First-principles data

Crystal & Case & Functional & Remark & Reaction energy ΔE for taking up the ligand [eV] \\
\hline
ZrF₄(1̄11) in the β phase & reaction ZrH* + F* + H2(g) → ZrH2* + HF(g) at a top Zr atom (originally bonded to 6 F), 1.80 nm² supercell & RPBE//r2SCAN+rVV10 & not checked against measurements & 1.67 \\
pristine monoclinic ZrO₂(1̄11) & reaction Zr(CF3COO)3* + CF3COOH(g) → Zr(CF3COO)4* + H* (on O) at a top Zr atom (originally bonded to 6 O), 1.33 nm² supercell & r2SCAN+rVV10 & not checked against measurements; a state may be metastable & -1.26 \\